{"compound": "α-quartz SiO2(0001) (9.7 geminal silanols per nm²) with 9.7 OH per nm² replaced by Cl", "system": "one impact of a neutral 25 eV Ar atom, normal incidence, aim point 0.1 Å from the highest-lying Si, line–atom distances 1.31 Å (Cl, 1.5 Å above top) and 0.10 Å (Si, at top), 0 K slab, depth = distance below the highest host atom, negative when above", "method": "r2SCAN molecular dynamics", "remark": "one trajectory, not a mean", "projectile kinetic energy Ek at time 36.6 fs [eV]": 7.22, "projectile kinetic energy Ek at time 50.6 fs [eV]": 4.41, "projectile kinetic energy Ek at time 65.7 fs [eV]": 3.18, "projectile kinetic energy Ek at time 83.2 fs [eV]": 2.57, "projectile kinetic energy Ek at time 101.2 fs [eV]": 2.82}